Computed values

Within r2SCAN with HSE06 band edges, a Mo<sub>3</sub>Ga contact to indium phosphide (001) (remark: this method failed its lab check) is found to have a Φ<sub>Bn</sub> of 0.28 eV and a Φ<sub>Bp</sub> of 1.06 eV.
a V<sub>3</sub>Pd contact to boron phosphide (001) was studied in r2SCAN with HSE06 band edges (remark: this method failed its lab check), where its Φ<sub>Bn</sub> equals 0.92 eV and its Φ<sub>Bp</sub> equals 1.03 eV.